Computed values

- single Pt adatom on suspended monolayer 1H (trigonal prismatic) MoS2 with one Mo site occupied by Nb, at the energy maximum along the penetration reaction coordinate: r2SCAN+rVV10 shortest platinum–niobium distance 2.86 angstrom, deformation energy, E_def, of the 2D sheet 6.48 eV